{"compound": "pristine Co(0001)", "system": "surface Co atom (bonded to 9 Co, and to B and Cl of the adsorbate; 0.1 Å above the adsorbate-free surface's top heavy atom; one of 3 alike) beside the adsorbed product of the step BCl3 → BCl2* + Cl*, areal coverage of 1.19 per square nanometer", "method": "r2SCAN ΔSCF on r2SCAN+rVV10 geometries", "remark": "its lab check passed, but had no case like this; the product may have lower forms; about the mean of a spin-split line", "EB(Co 2p3/2) − EB(substrate Co 2p3/2) [eV]": -0.03, "ΔBE_initial(Co 2p3/2) vs. substrate peak [eV]": -0.12, "relaxation contribution to the Co 2p3/2 chemical shift with respect to the substrate peak [eV]": 0.09}